Calculated properties

PET-OMat-S (machine-learned potential) gives orthorhombic La2Ag2ZnHgGa4 (space group C222, orthorhombic) an E_f of -0.5 eV per atom.